{"compound": "a free-standing (101) film of 3 cation layers cut from monoclinic (P21/c) HfO2", "system": "bare", "method": "r2SCAN on r2SCAN+rVV10 geometries", "remark": "not checked against measurements; the film left that phase as it relaxed, and what it became depends on the search", "surface excess energy per unit area relative to the parent crystal, averaged over both sides [J m⁻²]": 1.302, "excess energy over the monoclinic bulk crystal (space group P21/c) [meV per cation]": 1106.1}